Calculated properties

A V_Ni (q = 0) center (3-fold site) in Ni20Fe3B6 (#225) (29-atom supercell, referenced to the pure elements) was studied in SevenNet-0 (machine-learned potential), where its E_f equals 1.05 eV.

Within r2SCAN+rVV10, a neutral Al vacancy (12-fold site) in ScCoAl5 (P4/mmm) (28-atom cell, from the pure elements) is found to have an E_f of 2.07 eV.

A Zn_Au (q = 0) center in ZnAuRh2Ba4 (#187) (32-atom supercell, referenced to the pure elements) was studied in MACE-MPA-0 (machine-learned potential), where its E_f equals 0.13 eV.

Within vdW-DF, a neutral Ge-on-Zr antisite (site 1 of 2) in Zr2TiGeO8 (Cmm2) (24-atom cell, from the pure elements) (remark: doubtful: it includes the strain energy of another functional's geometry) is found to have an E_f of 6.16 eV.

A neutral Y-on-Mg antisite (site 1 of 2) in Mg2YBiO6 (R3) (40-atom cell, from the pure elements) was studied in HSE (remark: doubtful: it includes the strain energy of another functional's geometry), where its E_f equals -1.57 eV.

A Ni_Rh (q = 0) center (site 3 of 3) in Ni2Rh5 (#139) (rhodium-rich, 35 atoms/cell) was studied in PET-OMat-S (machine-learned potential), where its E_f equals 0.02 eV.

A V_Co (q = 0) center in CoK5SeO2 (#123) (36-atom supercell, referenced to the pure elements) was studied in GGA-PBEsol, where its E_f equals 1.91 eV.

Within r2SCAN+SOC, a V_Mo (q = 0) center (site 1 of 3) in Mo7W (#166) (molybdenum-rich, 32 atoms/cell) (remark: doubtful: it includes the strain energy of another functional's geometry) is found to have an E_f of 3.17 eV.

Within SevenNet-0 (machine-learned potential), a neutral Sn vacancy (site 2 of 3) in Sn3Ge7Si2 (Cm) (36-atom cell, from the pure elements) is found to have an E_f of 1.01 eV.

Within GGA-PBEsol, a C_i (q = 0) center in AgPt3 (#187) (platinum-rich, 36 atoms/cell) is found to have an E_f of 1.41 eV.

Within PET-OMat-S+D3(BJ) (machine-learned potential), a V_Se (q = 0) center (site 3 of 7) in Ga6In2Se7S (#156) (48-atom supercell, referenced to the pure elements) is found to have an E_f of 2.86 eV.

An O_i (q = 0) center in MnBaS2O8 (#150) (36-atom supercell, referenced to the pure elements) was studied in GGA-PBEsol, where its E_f equals 1.98 eV.

Within optB88-vdW, a V_S (q = 0) center (site 2 of 2) in AgLa5S8 (#82) (28-atom supercell, referenced to the pure elements) (remark: doubtful: it includes the strain energy of another functional's geometry) is found to have an E_f of 3.79 eV.

Within GGA-PBEsol, a V_Co (q = 0) center (next to 8 Co and 4 Ti) in Co6IrTi (#123) (32-atom supercell, referenced to the pure elements) is found to have an E_f of 1.84 eV.

Within HSE, a V_Ge (q = 0) center in Sn2GeSi9 (#25) (48-atom supercell, referenced to the pure elements) (remark: doubtful: it includes the strain energy of another functional's geometry) is found to have an E_f of 2.19 eV.

A neutral Pt vacancy in SrCaPt (F-43m) (48-atom cell, from the pure elements) was studied in PET-OMat-S (machine-learned potential), where its E_f equals 2.33 eV.

A Ga_Bi (q = 0) center in GaBiO3 (#8) (30-atom supercell, referenced to the pure elements) was studied in rMS-RPBEl (remark: doubtful: it includes the strain energy of another functional's geometry), where its E_f equals -0.19 eV.

A neutral Sn interstitial in Cd2SnSi2O8 (C2/m) (26-atom cell, from the pure elements) was studied in r2SCAN+rVV10 (remark: doubtful: it includes the strain energy of another functional's geometry), where its E_f equals -0.03 eV.

Within r²SCAN, a V_Fe (q = 0) center (site 3 of 3) in Fe2Ge3 (#116) (germanium-rich, 40 atoms/cell) is found to have an E_f of 1.63 eV.

Within r²SCAN, a V_Se (q = 0) center in a sheet of TeSe2 (selenium-rich, 36 atoms/cell) (remark: doubtful: the cells may differ in a second way, such as a distortion that only some of them made, so their differences needn't come from the stated change) is found to have an E_f of 0.33 eV.

Within PET-OMat-S (machine-learned potential), a V_B (q = 0) center (site 4 of 8) in B8PAs6Sb (#8) (32-atom supercell, referenced to the pure elements) is found to have an E_f of 0.85 eV.

Within GGA-PBEsol, a neutral In vacancy (next to 6 In) in CaPdIn4 (P21/m) (24-atom cell, from the pure elements) is found to have an E_f of 1.07 eV.

A B_i (q = 0) center in Tl3Ca (#221) (calcium-rich, 32 atoms/cell) was studied in r²SCAN, where its E_f equals 2.27 eV.

Within r²SCAN, a neutral Pd interstitial in LaPd4P2 (P42/mnm) (28-atom cell, from the pure elements) is found to have an E_f of 2.21 eV.